Simulation summary

Q: What does PET-MAD (a learned potential, unrelaxed) give for the antimony dopant on germanium site 8 (surrounded by 3 Ti, 1 Ge and 1 Si) in an amorphous Ti0.50(Si,Ge)0.50 contact layer on Si0.5Ge0.5 (wide sample 6)?
A: The segregation energy ΔE_seg vs. bulk is -0.527 eV.

Q: What does r²SCAN give for the O-doped Ru (11-24) GB (interstitial site 1)?
A: The average segregation energy per defect is -1.38 eV, the boundary energy γ is 1.26 J m-2, the excess volume ΔV/A is 0.450 Å and the specific resistance γR is 0.6895 fΩ m².

Q: What does PET-MAD (a learned potential) give for a Σ3 (112) twin boundary in tungsten with sulfur replacing the host atom at one spacious site per 4 boundary unit cells?
A: The average segregation energy per defect is -0.285 eV and the excess volume ΔV/A is 0.373 Å.

Q: What does LDA (CP2K, unrelaxed, minimal basis) give for the Mo Σ17(530) boundary (O in interstitial void no. 3)?
A: The specific resistance γR is 0.5963 fΩ m².

Q: What does HSE06 + spin-orbit coupling give for sample 17 of the junction between amorphous Ti0.50Si0.50 and the underlying Si with one C atom in an interstice of the film (site 3, coordination shell of 3 Ti and 3 Si)?
A: The segregation energy ΔE_seg vs. bulk is -0.964 eV and the electron barrier height shift is 0.0343 eV.

Q: What does PET-MAD (a learned potential) give for oxygen on a monolayer of Al on Al on V(110) at -0.5% strain?
A: The adsorption energy of oxygen at a coverage of 1/4 ML is -5.46 eV, the differential O adsorption energy from 1/4 to 1/2 ML is -5.18 eV, the differential Ead of O (θ from 1/2 to 1 ML) is -5.56 eV and the vertical vibrational frequency of oxygen at a coverage of 1/4 monolayer is 463 1/cm.

Task: estimate the PET-MAD (a learned potential) result for a Σ5(310) grain boundary in Cu with C in hole 1 and C in hole 2, in a 2-fold cell.
Answer: average segregation energy per defect -0.589 eV, boundary energy γ 0.483 J m-2 and excess volume ΔV/A 0.509 Å

Q: What does r2SCAN (VASP) give for O/Co(1 ML)/Pd(111) (ε = -2.5%)?
A: The adsorption energy of oxygen at a coverage of 1/4 ML is -3.20 eV, the differential O adsorption energy from 1/4 to 1/2 ML is -2.51 eV, the work function at 1/4 ML relative to the clean surface is 0.65 eV and the vertical vibrational frequency of oxygen at a coverage of 1/4 monolayer is 470 1/cm.

Task: estimate the PET-MAD (a learned potential, unrelaxed) result for S for Ge in plane 1 (site 3, with 1 Ge and 3 Si as neighbours) at a contact of amorphous Ti0.33(Si,Ge)0.67 on Si0.5Ge0.5, sample 1.
Answer: segregation energy ΔE_seg vs. bulk -0.518 eV

Q: What does PET-MAD (a learned potential) give for a Σ9(114) grain boundary in Cu with S in hole 2 and its roomy atom taken out and its tight atom taken out?
A: The average segregation energy per defect is -0.653 eV and the excess volume ΔV/A is 0.808 Å.

Task: estimate the ωB97M-V (PySCF, def2-TZVPD, basis: def2-QZVPPD) result for (H3C)3Si-CF2CF3 (C2F4 elimination).
Answer: E_act 2.449 eV and energy change of the reaction 0.193 eV

Q: What does r2SCAN (our DFT code, relaxing) give for a Σ7 (111) twist grain boundary in Cu with a vacancy at its most open site?
A: The average segregation energy per defect is -0.504 eV, the boundary energy γ is 0.689 J m-2, the excess volume ΔV/A is 0.283 Å and the specific resistance γR is 0.1651 fΩ m².

Q: What does a tunnelling model on r2SCAN (VASP, relaxed, force limit: 0.01, spin orbit: False) give for the tin impurity replacing silicon at film site 1, surrounded by 4 Si atoms, in sample 3 of an amorphous Ti0.33Si0.67 contact to silicon?
A: The base-10 logarithm of the contact resistivity in Ω·cm² is -9.01.

Task: estimate the PET-MAD (a learned potential) result for a -2%-strained yttrium (0001) surface with adsorbed O atoms.
Answer: adsorption energy of oxygen at a coverage of 1/4 ML -7.24 eV, differential O adsorption energy from 1/4 to 1/2 ML -7.11 eV, differential Ead of O (θ from 1/2 to 1 ML) -7.35 eV and vertical vibrational frequency of oxygen at a coverage of 1/4 monolayer 363 1/cm

Q: What does r2SCAN (VASP, relaxed) give for Al_Si in the film at the a-Ti0.33Si0.67/Si interface (sample 1, site 6, neighbors: 5 Ti, 3 Si)?
A: The segregation energy ΔE_seg vs. bulk is -1.03 eV, the electron barrier height shift is -0.0133 eV and the dopant-induced volume change ΔV is 6.08 Å³.

Task: estimate the HSE06 (CP2K, on a learned potential's structure) result for the P hop (q = +1) along Si³⁺-O-Si³⁺ bridge 21 in model E of the SiO2/Si(110) interface (∠Si-O-Si = 139°).
Answer: defect formation energy E_form (atom referenced to its energy in c-Si, reference host in the same charge state) 3.81 eV and reaction energy of the hop -0.869 eV